Simulation summary

According to DFT (LDA), VSc<sub>2</sub>N<sub>3</sub> [P-3m1, No. 164] has a lattice parameter along the a axis of 3.029 Å, a c of 7.433 Å, a mass density of 5.141 g cm⁻³, a mean nearest-neighbour distance of 2.126 Å, a shortest N nearest-neighbour distance of 2.074 Å and a maximum first-shell bond length around nitrogen of 2.182 Å. According to DFT-PBEsol, ordered Hg0.5Zn0.5Se0.25S0.25Te0.5 [P3m1] has a lattice parameter along the a axis of 4.264 Å, a c of 13.95 Å, a mass density of 6.792 g cm⁻³ and a mean nearest-neighbour distance of 2.499 Å. According to DFT-PBE, ordered In0.5Ga0.25Al0.25Sb [Cm, no. 8] (biaxially strained by +1.5% in the (001) plane) has a lattice parameter along the a axis of 15.28 Å, a b-axis length of 4.610 Å, a c of 7.803 Å, a mass density of 5.002 g cm⁻³, a mean nearest-neighbour distance of 2.753 Å and a shortest Al nearest-neighbour distance of 2.700 Å. According to DFT-r2SCAN, beta-Sn3N4 [P63/m] has a lattice parameter along the a axis of 8.856 Å, a c of 3.439 Å, a mass density of 5.859 g cm⁻³ and a mean nearest-neighbour distance of 2.032 Å. When Sn3N4 (γ, spinel, Fd-3m) is measured, the density is 7.42 g/cm³. At the DFT-PBEsol level, SnGe<sub>2</sub>O<sub>6</sub> [C2/c, No. 15] (-0.5% isotropic strain within the (001) plane) shows a lattice parameter along the a axis of 9.996 Å, a b-axis length of 8.993 Å, a c of 5.627 Å, a mass density of 5.010 g cm⁻³, a mean nearest-neighbour distance of 1.778 Å and a shortest Sn nearest-neighbour distance of 1.988 Å. According to DFT-PBEsol, SnTi<sub>2</sub> [P6<sub>3</sub>/mmc, No. 194] has a lattice parameter along the a axis of 4.692 Å, a c of 5.568 Å, a mass density of 6.708 g cm⁻³ and a mean nearest-neighbour distance of 2.734 Å. Measurements on it find a = 4.65 Å (hP6). According to DFT-PBEsol, BaSrTi2O6 [Fm-3m] has a lattice parameter along the a axis of 7.885 Å, a mass density of 5.646 g cm⁻³ and a mean nearest-neighbour distance of 2.135 Å. At the DFT-PBEsol level, D023 ZrAl3 [I4/mmm] (-2% biaxial strain in the (001) plane) shows a lattice parameter along the a axis of 3.905 Å, a c of 17.33 Å, a mass density of 4.328 g cm⁻³, a mean nearest-neighbour distance of 2.762 Å, a shortest Al nearest-neighbour distance of 2.761 Å and a maximum first-shell bond length around aluminum of 2.990 Å. Experiment gives unstrained ZrAl3 (tetragonal, I4/mmm) a = 4.014, c = 17.32 Å and a density of 4.1 g/cm³. According to DFT-PBE, Al<sub>10</sub>MoW [P312, No. 149] has a lattice parameter along the a axis of 4.912 Å, a c of 8.885 Å, a mass density of 4.916 g cm⁻³ and a mean nearest-neighbour distance of 2.754 Å. According to DFT-PBEsol, L12 Pt<sub>3</sub>Mn [Pm-3m, No. 221] (12 GPa) has a lattice parameter along the a axis of 3.817 Å, a mass density of 19.12 g cm⁻³, a mean nearest-neighbour distance of 2.699 Å, a shortest Mn nearest-neighbour distance of 2.699 Å, a maximum first-shell bond length around manganese of 2.699 Å and a relative volume change of -4.202 %. In the lab, Pt3Mn (Cu3Au type, Pm-3m) at ambient pressure shows a = 3.89 Å (X-ray diffraction). According to DFT-PBEsol, CaCu5-type Ni<sub>5</sub>La has a lattice parameter along the a axis of 4.922 Å, a c of 3.925 Å, a mass density of 8.719 g cm⁻³ and a mean nearest-neighbour distance of 2.493 Å. Experiment gives Ni5La (P6/mmm) a = 5.02, c = 3.98 Å (CaCu5 type) and a density of 8.3 g/cm³ (298 K, as-cast). According to PBE+D3(BJ), In<sub>2</sub>SeS [Pm, No. 6] (+1.2% isotropic strain within the (001) plane) has a lattice parameter along the a axis of 6.933 Å, a b-axis length of 4.007 Å, a c of 16.38 Å, a mass density of 5.020 g cm⁻³, a mean nearest-neighbour distance of 2.594 Å and a shortest S nearest-neighbour distance of 2.549 Å.